First-principles data

When SiCl3OC(CH3)(CHC(CH3)(O)) adsorption on Ni/Si-terminated NiSi(111) is calculated with rev-vdW-DF2 (remark: this method missed its lab check; a lower, chelated state may have been missed), the binding energy to the surface (negative if bound) is -2.12 eV and the E_f vs. CH4(g), H2O(g), SiH4(g), HCl(g) and H2(g) is 0.39 eV.
We ran RPA+rSE@PBEsol//r²SCAN+rVV10 on HfCl4 adsorbed on a free monolayer of WSe2 (coverage 0.66 per nm², intact) (remark: not checked against measurements) and found that its ΔE_ads (negative means binding) is -0.46 eV.
When SiF4 adsorbed on Si(100)-(2×1), with one OH and one H on each dimer, and every OH on the same side of the row (coverage 0.85 per nm², intact) is calculated with ωB97M-V//r²SCAN+rVV10 (remark: not checked against measurements), the ΔE_ads (negative means binding) is -0.44 eV.
When H2O adsorption on clean Ia-3 In2O3(111) (coverage 0.56 per nm², intact) is calculated with RPBE-D3//r²SCAN+rVV10, the ΔE_ads (negative means binding) is -0.68 eV.
When hexafluorobutadiene adsorbed on amorphous HfO2 with 6.7 OH per nm² (coverage 0.84 per nm², intact) is calculated with rev-vdW-DF2//r²SCAN+rVV10 (remark: not checked against measurements; one small patch, and a learned potential made the glass), the ΔE_ads (negative means binding) is -0.56 eV.
When Cp2Ru on a clean Ni(111) surface (coverage 1.20 per nm², intact) is calculated with rev-vdW-DF2 (remark: the same calculation in r2SCAN+rVV10 missed its lab check; at best metastable, as a reacted form is lower in r2SCAN+rVV10), the ΔE_ads (negative means binding) is -0.68 eV.
When MoO2(acac)2 adsorbed on Mo(110) (acac: acetylacetonate) is calculated with rev-vdW-DF2 (remark: this method missed its lab check; some starts fell apart, so it may be short-lived), the binding energy to the surface (negative if bound) is -6.00 eV and the formation energy taking Mo(s), CH4(g), H2O(g) and H2(g) as the reference states is 4.27 eV.
We ran RPBE-D3//r²SCAN+rVV10 on SiMe2(NMe2)2 adsorbed on hydroxylated rutile SnO2(110), with 4.7 terminal OH and 4.7 bridging OH per nm² (coverage 0.78 per nm², intact) (remark: not checked against measurements; depends on the slab's thickness) and found that its ΔE_ads (negative means binding) is -0.74 eV.
We ran r²SCAN+rVV10//rev-vdW-DF2 on CO2 on Ir(111) (remark: the same calculation in rev-vdW-DF2 missed its lab check) and found that its binding energy to the surface (negative if bound) is -0.26 eV and its formation energy relative to H2O(g), CH4(g) and H2(g) is 2.06 eV.
When NH3 adsorbed on GaN(0001), with NH2 on three in four of the top Ga atoms and NH3 on the rest (coverage 0.95 per nm², intact) is calculated with ωB97M-V//r²SCAN+rVV10 (remark: not checked against measurements; the slab has an unscreened polarization field), the ΔE_ads (negative means binding) is -0.29 eV.
We ran rev-vdW-DF2//r²SCAN+rVV10 on SF4 adsorbate on a bare α-Al2O3(0001) slab (coverage 0.73 per nm², intact) (remark: not checked against measurements; partly dissociated, with a bond stretched by over 18%; at best metastable, as a reacted form is lower in r2SCAN+rVV10) and found that its ΔE_ads (negative means binding) is -1.84 eV.
When SiH3(NMe2) adsorbed on β-Si3N4(0001) with 6.0 OH and 6.0 NH per nm² (coverage 0.67 per nm², intact) is calculated with rev-vdW-DF2//r²SCAN+rVV10 (remark: not checked against measurements; the surface is metastable, as it has a lower form), the ΔE_ads (negative means binding) is -0.68 eV.
We ran r²SCAN+rVV10//rev-vdW-DF2 on cyclo[CH2CH2CH2CH2CH2] adsorbed on Si-terminated MnP-type RhSi(011) (axes b < a < c) (remark: the same calculation in rev-vdW-DF2 missed its lab check) and found that its binding energy to the surface (negative if bound) is -0.56 eV and its formation energy (reference species: CH4(g), H2(g)) is 3.37 eV.
When MgCp2 adsorbed on bare cubic TaN(100), distorted (coverage 0.65 per nm², intact) is calculated with rev-vdW-DF2 (remark: the same calculation in r2SCAN+rVV10 missed its lab check; partly dissociated, with a bond stretched by over 18%; the thin slab distorts; the surface is metastable, as it has a lower form), the ΔE_ads (negative means binding) is -1.27 eV.
When Al(OEt)3 adsorbed on bare Cu(111) (coverage 0.67 per nm², intact) is calculated with vdW-DF2 (remark: the same calculation in r2SCAN+rVV10 missed its lab check; counts from the monomer, though the vapour can be largely dimers), the ΔE_ads (negative means binding) is -1.01 eV.
We ran vdW-DF2 on atomic O/Au(111), clean surface (coverage 0.86 per nm²) (remark: the same calculation in r2SCAN+rVV10 missed its lab check; the real surface's reconstruction is left out) and found that its ΔE_ads (negative means binding) is -3.15 eV and its adsorption energy with respect to 1/2 O2(g) is -0.45 eV.
We ran rev-vdW-DF2//r²SCAN+rVV10 on HCl on Ge(100)-(2×1) where every dimer carries one SH on one atom and one H on the other, the SH always on the same side of the row (coverage 0.78 per nm², intact) (remark: not checked against measurements) and found that its ΔE_ads (negative means binding) is -0.33 eV.
When CH2NH adsorbed on the Co/Si-terminated CoSi2(110) surface is calculated with rev-vdW-DF2 (remark: this method missed its lab check), the binding energy to the surface (negative if bound) is -1.94 eV and the formation energy relative to CH4(g), NH3(g) and H2(g) is 0.47 eV.
We ran r²SCAN+rVV10 on HF on the hydroxylated (0001) surface of hexagonal La2O3 carrying 10.0 OH groups per nm² (coverage 0.83 per nm², intact) (remark: not checked against measurements; one of several forms of this termination; the surface is metastable, as it has a lower form; at best metastable, as a reacted form is lower in r2SCAN+rVV10) and found that its ΔE_ads (negative means binding) is -1.08 eV.
We ran r²SCAN+rVV10 on Si3H8 on α-cristobalite SiO2(101) with 4.9 single silanols per nm² (coverage 0.61 per nm², intact) (remark: this method missed its lab check) and found that its ΔE_ads (negative means binding) is -0.48 eV.
When hexafluoroacetylacetone (enol) adsorbed on a free sheet of graphene (coverage 0.77 per nm², intact) is calculated with RPBE-D3//r²SCAN+rVV10 (remark: not checked against measurements), the ΔE_ads (negative means binding) is -0.41 eV.
We ran r²SCAN+rVV10 on N2O adsorbate on hydroxylated hexagonal wurtzite ZnO(10-10) with surface densities of 3.0 nm⁻² terminal OH, 3.0 nm⁻² bridging OH and 3.0 nm⁻² H2O (coverage 0.75 per nm², intact) (remark: not checked against measurements) and found that its ΔE_ads (negative means binding) is -0.37 eV.
We ran HSE06-D3//r²SCAN+rVV10 on CF2 on (2×1) Si0.5Ge0.5(100) with the dimer dangling bonds saturated by hydrogen, one H per dimer atom (coverage 0.82 per nm², intact) (remark: not checked against measurements; one random arrangement of the alloy; at best metastable, as a reacted form is lower in r2SCAN+rVV10) and found that its ΔE_ads (negative means binding) is -0.18 eV.
We ran rev-vdW-DF2 on SiCl4 on Ru(0001) precovered with 0.25 ML O in hcp sites, (2×2) cell (coverage 0.99 per nm², intact) (remark: not checked against measurements; at best metastable, as a reacted form is lower in r2SCAN+rVV10) and found that its ΔE_ads (negative means binding) is -0.62 eV.
When C2H4 adsorbed on tetragonal MoSi2(110) with mixed Mo/Si termination is calculated with r²SCAN+rVV10//rev-vdW-DF2 (remark: the same calculation in rev-vdW-DF2 missed its lab check), the binding energy to the surface (negative if bound) is -1.44 eV and the formation energy (reference species: CH4(g), H2(g)) is 1.18 eV.
We ran optB88-vdW//rev-vdW-DF2 on HCN adsorbed on the Hf/N-terminated HfN(100) surface (remark: the same calculation in rev-vdW-DF2 missed its lab check; the program warned about an electronic state) and found that its binding energy to the surface (negative if bound) is -1.94 eV and its formation energy relative to CH4(g), NH3(g) and H2(g) is 1.16 eV.
We ran RPBE-D3//r²SCAN+rVV10 on NH2 on a suspended single layer of WS2 (coverage 0.72 per nm², intact) (remark: not checked against measurements) and found that its ΔE_ads (negative means binding) is -0.19 eV.
We ran rev-vdW-DF2 on Al(iPr-amd)(C2H5)2 adsorbed on Al/Ni-terminated NiAl(110) (iPr-amd: N,N'-diisopropylacetamidinate) (remark: this method missed its lab check) and found that its binding energy to the surface (negative if bound) is -0.94 eV and its formation energy taking Al(s), CH4(g), NH3(g) and H2(g) as the reference states is 7.28 eV.
We ran rev-vdW-DF2 on CH3CH(CH3)NCHCHNC(CH2)CH3 on Ni-terminated δ-Ni2Si(100), axes b < a < c (remark: this method missed its lab check) and found that its binding energy to the surface (negative if bound) is -3.07 eV and its formation energy relative to CH4(g), NH3(g) and H2(g) is 6.55 eV.
When O2 adsorbed on fluorinated monoclinic ZrO2(-111), with 18.0 F per nm² (coverage 0.75 per nm², intact) is calculated with ωB97M-V//r²SCAN+rVV10 (remark: not checked against measurements; the surface is metastable, as it has a lower form), the ΔE_ads (negative means binding) is -0.17 eV.
We ran r²SCAN+rVV10//rev-vdW-DF2 on H2O* on TiSi2(131) (C54 phase, Si/Ti termination, cell with a < b < c) (remark: the same calculation in rev-vdW-DF2 missed its lab check) and found that its binding energy to the surface (negative if bound) is -1.25 eV.
When EtSH adsorbed on bare rutile TiO2(110) (coverage 0.87 per nm², intact) is calculated with HSE06-D3//r²SCAN+rVV10 (remark: not checked against measurements; depends on the slab's thickness), the ΔE_ads (negative means binding) is -1.34 eV.